Computed values

Task: estimate the LAK on r²SCAN geometries result for an O atom (bonded to 2 In and 1 Ga; 3.06 Å from the defect) at an O vacancy holding one H (charge +1; as H on metal; the missing O was bonded to 2 In and 1 Ga; nearest metals Ga at 1.7 Å, In at 2.2 Å, In at 2.3 Å, Ga at 3.0 Å and Zn at 3.1 Å) in amorphous InGaZnO4 of low density (4.75 g/cm³) (remark: such values missed their lab check; a learned potential made the glass).
Answer: ¹⁷O quadrupolar coupling constant C_Q 5.00 MHz

Task: estimate the LDA result for rutile TiO2 with 1 Ti replaced by Pb and 2 interstitial hydrogen in a supercell of 16 formula units (most stable of the configurations tested, unstressed P1 structure, axes as in ideal rutile with a ≤ b) (remark: the same calculation in r2SCAN+rVV10 missed its lab check; the rutile cell can't hold a distortion that may lower it; the gap is narrow, which makes responses unsure; undoped rutile TiO2 comes out much too soft).
Answer: soft-mode dielectric strength normalised to the sum over all polar phonons (E ∥ a) 0.12, soft-mode fraction of the ionic dielectric constant along b 0.12 and Δε_soft/ε_ion along c 0.21

Q: What does B3LYP-D4/C-PCM give for the first transition state in the aqueous cleavage of the Si-Si bond of SiH2-SiH2 in the ring SiH2(SiH2)4 (a cluster model of amorphous silicon) by OH⁻ (3 further explicit waters, etchant at 1 mol/L, associative path; at this point: Si-O forms)?
A: The d(Si–Si) for the bond to the leaving group is 2.349 Å, the magnitude of the imaginary wavenumber is 86 1/cm, the interatomic distance r(Si-O) for the developing bond is 2.165 Å and the ∠(incoming group···central atom–leaving group) is 82 °.

Task: estimate the r²SCAN ΔSCF on r²SCAN+rVV10 geometries result for a C atom (in CHO2; bonded to H and 2 O) of reacted HCOOH (split into CHO2 (on Y) and H (on O)) on uncovered (111) face of Y2O3 in its bixbyite form (surface concentration Γ = 0.52 nm⁻²) (remark: its lab check passed, but had no case like this; other products may be lower; less sure, as electrons probably drifted into a level that the hole pulls down).
Answer: C 1s core ionization energy (relative to the vacuum level of the surface with no adsorbate, calibrated using one experimental peak) 293.56 eV

Q: What does HSE06 ΔSCF on r²SCAN+rVV10 geometries give for an O atom (bonded to C, and to Hf of the surface) of intact adsorbed acetic acid on amorphous HfO2 with a surface fluorine density of 6.7 nm⁻² (surface concentration Γ = 0.84 nm⁻²) (remark: its lab check passed, but had no case like this; one small patch, and a learned potential made the glass; the surface is metastable, as it has a lower form; at best metastable, as a reacted form is lower; a bond of the surface opens)?
A: The O 1s core ionization energy (relative to the vacuum level of the surface with no adsorbate, calibrated using one experimental peak) is 538.79 eV and the EB(O 1s) − EB(substrate O 1s) is 3.17 eV.

Q: What does r²SCAN give for vacancy-mediated Al diffusion on the Ca sublattice in alpha-calcium difluoride (path: the lowest for long-range travel, charge -1) (remark: a rival form or path lies close; not checked against measurements)?
A: The diffusion barrier at -1.5% volume change under isotropic (hydrostatic) strain is 1.606 eV, the diffusion barrier at +1.5% volume change under isotropic (hydrostatic) strain is 1.508 eV, the Em at -2% biaxial (001) in-plane strain, most favourable orientation is 1.436 eV, the Em at +2% biaxial (001) in-plane strain, most favourable orientation is 1.347 eV, the migration energy at -1% strain under uniaxial stress along [110], most favorable orientation is 1.463 eV and the migration energy at +1% strain under uniaxial stress along [110], most favorable orientation is 1.495 eV.

Task: estimate the PBEsol (partly with r²SCAN force constants) + T-matrix and Boltzmann transport result for a Ce-for-Zn substitution (Ce_{Zn}) in zincite (zinc monoxide) (N_defect = 1e20 cm^-3, charge state +2, free-carrier scattering omitted) (remark: the same calculation in r2SCAN missed its lab check on dopants that give free carriers; the defect's scattering is probably a little low).
Answer: average phonon-defect scattering rate at 1.5 THz due to force-constant changes only 52 ns⁻¹, average phonon-defect scattering rate at 2 THz due to force-constant changes only 86 ns⁻¹, average phonon-defect scattering rate at 3 THz due to force-constant changes only 71 ns⁻¹ and average phonon-defect scattering rate at 4 THz due to force-constant changes only 47 ns⁻¹

Q: What does HSE06 give for K on Zn's site in MgZn7Se8 [F-43m] (an ordered alloy, on the 4b site with 4 Se neighbours at a mean 2.47 Å) (remark: may be too deep; a lower state may be missing; the host's gap may be too narrow; a less sure level; not checked against measurements)?
A: The (+1/0) defect level above the top of the valence band is 0.24 eV, the (+1/0) defect level below the bottom of the conduction band is 2.26 eV, the (0/-1) defect level above the top of the valence band is 0.51 eV and the (0/-1) defect level below the bottom of the conduction band is 1.99 eV.

Q: What does rev-vdW-DF2 give for the reaction SiCl3N(CH3)2* → N(CH3)2* + SiCl3* on Ni/Si-terminated NiSi(010) (axes b < a < c) (remark: not checked against measurements)?
A: The energy change of the surface reaction, each species adsorbed on its own is -1.03 eV.

Q: What does PBE0-D3(BJ)//ωB97X-D3(BJ) give for the gas-phase dissociative electron attachment e⁻ + SbCl2(NHtBu) → SbCl2 + NHtBu⁻ (remark: not checked against measurements)?
A: The thermochemical reaction threshold ΔE(0 K) is 2.01 eV.

Q: What does HSE06-D3(BJ)//r²SCAN+rVV10 give for the reaction N-SiH3* + N2H4 → N-SiH2(NHNH2)* + H2 (co-reactant's ligand exchange; following N-H* + SiH3(NiPr2) → N-SiH3* + HNiPr2; the grafted Si is bonded to one NH of the surface) on β-Si3N4(0001) surface with 6.0 NH2/nm² and 6.0 NH/nm² (1.50 nm² surface cell) (remark: not checked against measurements)?
A: The reactant adsorption energy (negative if bound) is -0.44 eV, the reaction energy from separated reactants to separated products is -0.36 eV, the reaction energy at the best site found, after byproduct desorption and relative to the separated reactants is -0.54 eV, the energy change on going from infinitely separated reactants to surface-bound products, before any desorb is -0.44 eV and the desorption energy E_des of the gaseous product is 0.08 eV.

Task: estimate the r²SCAN+rVV10 on r²SCAN geometries result for cleavage on the (111) plane of beryllium telluride [F-43m] (complementary Be- and Te-terminated surfaces, initial interplanar distance 2.45 Å at the cleavage plane) (remark: not checked against measurements; may depend on the slab's thickness).
Answer: relaxed cleavage energy (sum over both faces, 1×1 cell) 2.62 J/m^2 and unrelaxed work of separation (both surfaces combined) 2.81 J/m^2

Task: estimate the ωB97X-D3(BJ) result for the transition state of the gas-phase ligand exchange Ti(CH3)Cl3 + Al(N(CH3)2)3 → Ti(N(CH3)2)Cl3 + Al(N(CH3)2)2(CH3) (on the S = 0 spin surface).
Answer: d(Ti–C) of the breaking bond 2.16 Å, Mayer bond order of the scissile titanium–carbon bond 0.98, d(Al–N) of the breaking bond 2.04 Å, Mayer bond order of the scissile aluminum–nitrogen bond 0.49, Ti···N separation in the nascent bond 1.95 Å and Mayer bond order of the incipient Ti···N bond 0.83

Q: What does LAK ΔSCF on r²SCAN geometries give for an Al atom (bonded to 4 O at 1.70 to 1.82 Å; 5.2 Å into the amorphous Al2O3 from the electrode's outer plane) in a stack of metal-insulator-metal structure with Mo(110) electrodes and an amorphous Al2O3 dielectric (remark: atoms' shifts narrowly missed their lab check; one small model of the interface; the stack has a lower, rebuilt form; the shift's zero is unsure by a few tenths of an eV; the frozen core made Al's shifts 12% off in test molecules)?
A: The core-level shift (CLS) of Al 2p from its mean binding energy in amorphous Al2O3 between 3 and 5.5 Å from the metal is -0.27 eV.

Task: estimate the r²SCAN+rVV10 result for a Si atom (in ClH2Si; bonded to 2 H and Cl, and to N of the surface) of the adsorbed product of the step N-H* + SiH2Cl2 → N-SiH2Cl* + HCl on NH2- and H-passivated Si(100)-2×1 (one of each per dimer, NH2 lining one side of the row and H the other) (surface concentration Γ = 0.85 nm⁻²) (remark: the product may have lower forms).
Answer: Si-H bond distance 1.48 Å, Si-Cl bond distance 2.08 Å, Si–N bond length to the surface 1.69 Å and height along the surface normal, measured from the adsorbate-free slab's topmost heavy atom 0.9 Å

Task: estimate the optB88-vdW on rev-vdW-DF2 geometries result for an ordered monolayer of the phosphonic acid C12H24F3O3P (R-PO(OH)2 → RPO3H* + H*, R = 12,12,12-trifluorododecyl, H* on a surface anion) on bare GaN(10-10) (2.43 molecules per nm², 2 per cell) (remark: this kind of calculation missed its lab check; such changes were mostly too negative; protons moved, so the layer isn't quite the equation's product).
Answer: WF shift vs. uncoated substrate (flat-band vacuum-level step) 1.02 eV

Task: estimate the GGA-PBEsol result for Y in the symmetric tilt Σ3(111)/[1-10] GB of fcc Cu (one solute per 0.66 nm² of boundary area) (remark: only its sign in r2SCAN was checked against measurements).
Answer: Rice-Wang ΔW_sep per solute, most favorable free-surface site on either side of the fracture (< 0 embrittling) -1.75 eV

Task: estimate the PBEsol on HSE06 geometries result for the F-Ga pair (F_{O}–Ga_{Zr}) in monoclinic zirconium(IV) oxide [P2_1/c] (charge -1, spin 1/2, on the O site with 3 Zr at a mean 2.09 Å, about C1 symmetry, nucleus: O with 2 Zr at 2.03 to 2.06 Å and 1 Ga at 2.07 Å, 2.07 Å from the atom with the most spin) (remark: this charge is never the stable one).
Answer: isotropic part of the ¹⁷O hyperfine tensor -30.9 MHz, anisotropic ¹⁷O hyperfine coupling constant b (A∥ = a + 2b) -5.45 MHz, nuclear quadrupole coupling constant of ¹⁷O -1.35 MHz and spin density integrated over the atom's Voronoi cell 0.043 electrons

Task: estimate the HSE06 ΔSCF on r²SCAN+rVV10 geometries result for an N atom (bonded to C and W) of intact adsorbed W(NtBu)2(NMe2)2 on amorphous Al2O3 with a surface OH density of 7.2 nm⁻² (surface concentration Γ = 0.45 nm⁻²) (remark: not checked against measurements; one small patch, and a learned potential made the glass; the surface is metastable, as it has a lower form; at best metastable, as a reacted form is lower).
Answer: core-level N 1s binding-energy shift (relative to N bonded to C and W in gaseous W(NtBu)2(NMe2)2) 0.74 eV

Q: What does LDA give for Ca and Ti co-doped wurtzite AlN (16.7% and 16.7% of cation sites, respectively) ((0001)-oriented film at -1% epitaxial strain, biaxial, one Al32Ca8Ti8N48 special quasirandom structure, uniform switching through the hexagonal layered (h-BN-type) phase) (remark: the same calculation in r2SCAN+rVV10 missed its lab check; real films switch at far lower fields)?
A: The homogeneous-switching coercive field from the path's steepest slope, forward is 33.4 MV/cm and the intrinsic coercive field from max. dE/dP along the path, backward switching is 32.0 MV/cm.

Task: estimate the HSE06 result for a K-for-Al substitution (K_{Al}) in CuAu-I Ga0.5Al0.5As (atomically ordered alloy).
Answer: free-to-bound emission linewidth at 300 K (electron capture in charge state -1) 0.34 eV

Q: What does rev-vdW-DF2 give for WOF4 at Si-terminated WSi2(112) (tetragonal polymorph) precovered by 4.8 CH3 per nm² (1.24 nm² surface supercell)?
A: The maximum W-F bond length within the adsorbate is 1.89 Å and the d_W–O of the adsorbed species is 1.69 Å.

Q: What does DD-PBE0 on HSE06 geometries give for Be on C's site next to interstitial C in C [Fd-3m] (charge -1, spin 1/2, about C1 symmetry) (remark: this charge is never the stable one)?
A: The summed spin population Σρ(Be) is 0.01 electrons and the summed spin population Σρ(C) is 0.99 electrons.

Task: estimate the r²SCAN with half a core hole result for the O atom (of those within 4 Å) whose 1s level changes most at an O vacancy (charge 0) in amorphous In-Ga-Zn oxide (In:Ga:Zn = 3:1:1) (remark: such values missed their lab check; a learned potential made the glass; some sites may ionize in a larger cell; some sites aren't minima in HSE06; some sites include a lasting rearrangement of the glass).
Answer: O K-edge onset shift relative to the same atom without the defect, averaged over 31 sites -0.45 eV, lowest value over 31 sites of the oxygen K-edge X-ray absorption onset shift, referenced to the same atom without the defect -1.19 eV, chemical shift of the O K absorption edge onset relative to the same atom with no defect (top of the range over 31 sites) 0.12 eV, 1σ width of the distribution of O K-edge absorption onset shifts over 31 sites 0.31 eV, E_onset(defect) − E_onset(defect-free) for the O K edge of the same atom, averaged over the 3 sites bound to 2 In and 1 Ga -0.61 eV and edge-onset shift of the O K-edge X-ray absorption, same atom with versus without the defect, mean over 3 sites bonded to 2 In, 1 Ga and 1 Zn -0.49 eV